rutile germanium(IV) oxide (space group P4$_{2}$/mnm), initial structure: rutile by PBE+D3(BJ) (remark: doubtful: it includes the strain energy of another functional's geometry) -> E$_{f}$ -1.69 eV per atom [experiment: formation enthalpy = -580.2 kJ/mol (crII, 298.15 K)]
rhombohedral Pb$_{6}$GaBi (space group R$\bar{3}$m) by rev-vdW-DF2 (remark: doubtful: it includes the strain energy of another functional's geometry) -> E$_{f}$ 0.06 eV per atom
cubic bismuth(I) iodide (space group Fm$\bar{3}$m) by PBE+D3(BJ) -> E$_{f}$ 0.02 eV per atom [experiment: BiI (C2/m): formation enthalpy = -13.33 kcal/mol (298 K)]
monoclinic ZrTi$_{3}$Si$_{4}$ (space group Pm) by SCAN (remark: doubtful: it includes the strain energy of another functional's geometry) -> E$_{f}$ -0.80 eV per atom
trigonal iridium ditelluride (space group P$\bar{3}$m1) by PBE+D3(BJ) -> E$_{f}$ -0.26 eV per atom
GdScSb4 (space group Amm2) by GGA-PBE -> E$_{f}$ -0.61 eV per atom
Mg4SSeTe2 (space group Amm2) by PET-OMAD-S (machine-learned potential) -> E$_{f}$ -1.04 eV per atom
orthorhombic Mo$_{2}$Se$_{3}$Te (space group Pmn2$_{1}$) by PBE+D3(BJ) -> E$_{f}$ -0.56 eV per atom